Calculated properties

crystal  space group  case  functional  remark  isotropic component of the ⁹¹Zr hyperfine tensor [MHz]
alpha-quartz SiO2  P3221  Zr on Si's site, charge -1, spin 1/2, about C2 symmetry, nucleus: Zr with 4 O at 2.00 to 2.02 Å, part of the defect and with the most spin  r²SCAN on HSE06 geometries  hardly checked against measurements for such a metal; a lower, rearranged state exists; much of the isotropic part may be the PAW potential's error; the isotropic part is numerically unsure by about 3 MHz; the orbital term is left out, and may be large; the isotropic part lacks core polarization; in a test radical the isotropic part was over 25% off the all-electron value  -308
HfZrO4  Pc  interstitial H, polar orthorhombic phase, Hf and Zr in alternate (001) planes, charge 0, spin 1/2, about C1 symmetry, nucleus: Zr with 7 O at 2.03 to 2.29 Å, 3.55 Å from the atom with the most spin  r²SCAN on HSE06 geometries  hardly checked against measurements for such a metal; this charge is never the stable one; much of the isotropic part may be the PAW potential's error; the isotropic part is numerically unsure by about 3 MHz; the orbital term is left out, and may be large; the isotropic part lacks core polarization; in a test radical the isotropic part was over 25% off the all-electron value  -9.01
tetragonal ZrSiO<sub>4</sub>  I4<sub>1</sub>/amd, No. 141  Zr vacancy, charge +1, spin 1/2, about C1 symmetry, nucleus: Zr with 8 O at 2.00 to 2.38 Å, 2.38 Å from the atom with the most spin  r²SCAN on HSE06 geometries  the state is in doubt; the isotropic part is numerically unsure by about 3 MHz; the isotropic part lacks core polarization; in a test radical the isotropic part was over 25% off the all-electron value  6.99
monoclinic ZrO<sub>2</sub>  P2<sub>1</sub>/c, No. 14  C in an interstitial position, charge -1, spin 1/2, about C1 symmetry, nucleus: Zr with 7 O at 2.05 to 2.34 Å and 1 C at 2.47 Å, 2.47 Å from the atom with the most spin  r²SCAN on HSE06 geometries  this charge is never the stable one; the isotropic part is numerically unsure by about 3 MHz; the isotropic part lacks core polarization; in a test radical the isotropic part was over 25% off the all-electron value  9.12